r2SCAN+rVV10 gives a Se-for-Sb substitution (13-fold site) in Fe3 Sb2 Ti2 (space group R3m, rhombohedral) (substituted fraction x = 1/8) a substitution energy of 0.98 eV.
rev-vdW-DF2 gives a Hg-for-Au substitution (10-fold site) in Au6 Pd1 (space group P4/mmm, tetragonal) (substituted fraction x = 1/24) (remark: doubtful: it includes the strain energy of another functional's geometry) a substitution energy of -0.14 eV.
r²SCAN predicts that a Mg-for-As substitution in As1 Cu3 S4 (space group P-43m, cubic) (substituted fraction x = 1/4) has a substitution energy of -2.48 eV.
r2SCAN+SOC gives an In-for-Zn substitution in Ni2 Se4 Zn1 (space group I41/amd, tetragonal) (substituted fraction x = 1/4) (remark: doubtful: it includes the strain energy of another functional's geometry) a substitution energy of 0.31 eV.
r2SCAN+rVV10 predicts that a Pt-for-Ni substitution in F6 Ni1 Pd1 (space group R-3, rhombohedral) (substituted fraction x = 1/4) has a substitution energy of 3.13 eV.
DFT-LDA predicts that a S-for-O substitution in tetragonal NiRh2O4 (substituted fraction x = 1/16) (remark: doubtful: it includes the strain energy of another functional's geometry) has a substitution energy of 1.23 eV.
r2SCAN+rVV10 predicts that a Zn-for-Pt substitution in Ag3 Pt1 (space group Pm-3m, cubic) (substituted fraction x = 1/8) has a substitution energy of -0.18 eV.
OFR2 gives a Sn-for-Pt substitution in fluorite-type PtIn2 (substituted fraction x = 1/8) a substitution energy of 1.78 eV.
rVV10 gives a Cr-for-Mo substitution in Mo1 S2 Te2 W1 (space group R3m, rhombohedral) (substituted fraction x = 1/4) a substitution energy of 0.70 eV.
r²SCAN predicts that a Ge-for-Si substitution in tetragonal SiS2 (substituted fraction x = 1/16) has a substitution energy of 1.02 eV.
PET-OMat-S (machine-learned potential) gives a Pb-for-Pt substitution in Bi2 Pt3 Se2 (space group I213, cubic) (substituted fraction x = 1/12) a substitution energy of 1.25 eV.
GGA-PBEsol predicts that a Cr-for-Co substitution in Co3 Si1 (space group P63/mmc, hexagonal) (substituted fraction x = 1/18) has a substitution energy of 0.19 eV.
r²SCAN predicts that a Pb-for-Nb substitution in lithium niobite (LiNbO2) (substituted fraction x = 1/8) has a substitution energy of 7.90 eV.
r2SCAN+SOC predicts that a Ga-for-Pb substitution (site 5 of 5) in Pb5 Se2 Sn2 Te5 (space group Cm, monoclinic) (substituted fraction x = 1/15) (remark: doubtful: it includes the strain energy of another functional's geometry) has a substitution energy of 0.78 eV.
BEEF-vdW gives a Sn-for-Ga substitution (next to 4 As) in Al3 As2 Ga3 P4 (space group P-4m2, tetragonal) (substituted fraction x = 1/12) (remark: doubtful: it includes the strain energy of another functional's geometry) a substitution energy of 1.65 eV.
MS0 gives a Sb-for-Sn substitution in Ni10 Sn3 (space group P63/m, hexagonal) (substituted fraction x = 1/6) (remark: doubtful: it includes the strain energy of another functional's geometry) a substitution energy of 0.02 eV.